DFT results

orthorhombic PtSi (Pnma), neutral Pt vacancy, under -2% of biaxial strain in the (001) plane, 32-atom cell
functional: GGA-PBEsol
near-Fermi-level density of states (DOS, window half-width ≈ 0.4 eV): 0.248 states/eV per atom

BiSbS3, two-dimensional (2D) nanosheet
functional: DFT-LDA
E_vac − E_CBM: 5.6 eV

(010)-oriented Te2GeO6 surface (P2_1/c), 13.8-Å-thick slab
functional: GGA-PBEsol
average distance from each atom to its closest neighbor: 1.889 Å
height difference between the highest and lowest nuclei in the film: 12.73 Å
closest atom–atom distance: 1.800 Å

CrS2 (I-42d)
functional: DFT-LDA
magnetic moment per atom: 0.6 μB per atom